DFT results

With r2SCAN, we obtain for IrZn<sub>2</sub> in Pnma, #62 a ħω_p (intraband, unscreened) of 4.65 eV, a lowest bare plasma energy over all polarisations of 3.55 eV, a ħω of the lowest plasmon of 17.59 eV, a percentage of solar radiation absorbed by an opaque slab of 45 %, a fraction of daylight transmitted by a 10-nm-thick film of 22 % and a hyperbolic bandwidth of 0.00 eV.